Compound, Symmetry, System, Functional, Remark, Arsenic-75 hyperfine tensor eigenvalue with the smallest absolute value [MHz], Intermediate-magnitude principal value of the ⁷⁵As hyperfine tensor [MHz], Largest-magnitude principal value of the ⁷⁵As hyperfine tensor [MHz]
zinc-blende GaAs, F-43m, "N on As's site next to a vacancy of Ga, charge -2, spin 1/2, about C1 symmetry, nucleus: As with 4 Ga at 2.45 to 2.50 Å, 7.71 Å from the atom with the most spin", DFT-HSE06, the isotropic part lacks core polarization; in a test radical the isotropic part was over 25% off the all-electron value, 5.12, 6.02, 47.4
w-AlN, -, "As substitutional on Al, charge -3, spin 1/2, about C1 symmetry, nucleus: As with 1 N at 2.01 Å and 2 Al at 2.52 to 2.58 Å, part of the defect and with the most spin", DFT-HSE06, this charge is never the stable one; the isotropic part lacks core polarization; in a test radical the isotropic part was over 25% off the all-electron value, -83.2, -93.4, 479
β-Si3N4, P63/m, "As substitutional on Si, charge -2, spin 1/2, about C1 symmetry, nucleus: As with 2 N at 1.88 to 1.91 Å, part of the defect and with the most spin", DFT-HSE06, this charge is never the stable one; the isotropic part lacks core polarization; in a test radical the isotropic part was over 25% off the all-electron value, -114, -130, 621